First-principles data

Crystal  Symmetry  Functional  Result
monoclinic La4IrPt  C2/m, monoclinic  r2SCAN meta-GGA  Vzz(Ir) -37.7 ×10²¹ V/m²; (Vxx − Vyy)/Vzz at the Ir site 0.75; abs(CQ) for Ir 745 MHz; highest ν_NQR(Ir) 406 MHz; Vzz(Pt) 29.0 ×10²¹ V/m²; (Vxx − Vyy)/Vzz at the Pt site 0.12
monoclinic C2H7NS  Cc, monoclinic  r2SCAN+rVV10  lattice vibrational entropy at 50 K 16 J/(mol K)
orthorhombic CaLaNi10  Pmmm, orthorhombic  r2SCAN + SOC  orbital moment μL of La for spins parallel to the a axis -0.008 μB; La orbital moment for magnetization along the b axis -0.008 μB
tetragonal Sr2IrCuN  P4/mmm, tetragonal  r2SCAN meta-GGA  Vzz(Ir) -55.8 ×10²¹ V/m²; (Vxx − Vyy)/Vzz at the Ir site 0.00